Crystal; Case; Functional; Remark; Log10 of the uptake rate on H-terminated Ge over that on SiO2 (400 °C); Log10 of the uptake rate on H-terminated Ge over that on SiO2 (500 °C); Log10 of the uptake rate on H-terminated Ge over that on SiO2 (600 °C)
Ge(100)-(2×1), with one H on each dimer atom versus amorphous SiO2 with 4.1 OH per nm²; initial uptake of B2H6 with no inhibitor, precursor at 10 Pa; transition-state theory on r2SCAN+rVV10 (no better than guessing on published processes); "this method missed its lab check on sticking probabilities; first steps on ideal surfaces, not a film's selectivity; one patch of a glass that a learned potential made; the slab has a lower form; this approach missed its lab check on selectivity; uptake on H-terminated Ge is rough"; -3.3; -2.7; -2.3